When trigonal AlBN2 (space group #156) (P = 16 GPa) is calculated with mBJ, the harmonic average of the effective mass of holes over crystal directions is 0.931 m_e.
We ran GGA-PBE on orthorhombic In4ClBr3 (space group #65) (remark: doubtful) and found that its harmonic average of the effective mass of holes over crystal directions is 0.260 m_e.
When tetragonal Hf2Zr3S10 (space group #139) is calculated with GGA-PBEsol, the ΔHf is -1.32 eV/atom.
We ran LDA on epsilon-InSe and found that its volume is 28.2 Å3/atom.
We ran GGA-PBE on Al4P3As (space group Cm) (+3.6% biaxial strain in the (001) plane) and found that its static dielectric constant ε0 is 11.2.
We ran LDA on tetragonal K3ZnCl5 (space group #140) and found that its calculated lowest direct band-gap energy E_dir is 4.241 eV.
When orthorhombic RbCaBr2I (space group #51) (+2.4% axial strain along [001] at fixed cross-section) is calculated with HSE06@PBE, the calculated lowest direct band-gap energy E_dir is 4.315 eV.
When orthorhombic NaGe2N3 (space group #36) is calculated with GGA-PBE, the first-shell Ge bond distance (max.) is 1.898 Å.